Calculated properties

| Crystal | System | Theory | Intra-adsorbate Cu–P bond length [Å] | Largest C-P bond length inside the adsorbate [Å] | Largest Cu-C bond length inside the adsorbate [Å] | Longest C-C bond length in the adsorbate [Å] |
|---|---|---|---|---|---|---|
| Cu(P(CH3)3)Cp adsorbed on Al-terminated θ-CuAl2(001) precovered with 6.6 CH3 per nm² | lateral cell area: 1.83 nm² | rev-vdW-DF2 | 2.11 | 1.84 | 2.23 | 1.43 |